First-principles data

Within DD-r2SCAN, N on C's site next to a vacancy of Si in 4H-SiC [P63mc] (on the hexagonal site of C and the quasi-cubic site of Si, net spin 1 μB at charge -2 and 0 μB at charge -3) (remark: such barriers missed their lab check, and real ones can be far lower) is found to have a classical capture barrier from the configuration-coordinate curves (electron capture at charge -2) of 0.02 eV and a Marcus capture barrier (electron capture at charge -2) of 0.03 eV.